DFT-r2SCAN gives the trigonal Zr4WGe3(10-11) surface in P-31m a specific surface energy of 2.0 J/m².
DFT-HSE06 gives ZrCuSiAs-type LaMnAsO a computed direct band gap of 1.77 eV. Measurements on it find a band gap of 1.0 eV (approximate).